{"formula": "slab model of the monoclinic ZrO₂ (110) surface (P21/c, free-standing, 8 cation layers)", "case": "HF adsorbed on both faces, 1 per 39 Å² on each", "xc": "PBEsol on r2SCAN+rVV10 geometries", "remark": "not checked against measurements; sensitive to the arrangement of H", "unsigned vacuum potential jump ΔV_vac between opposite faces [eV]": 0.00}
{"formula": "slab model of the monoclinic HfO₂ (011) surface (P21/c, free-standing, 8 cation layers)", "case": "H₂O adsorbed on both faces, 2 per 37 Å² on each", "xc": "r2SCAN on r2SCAN+rVV10 geometries", "remark": "not checked against measurements; sensitive to the arrangement of H", "unsigned vacuum potential jump ΔV_vac between opposite faces [eV]": 0.01}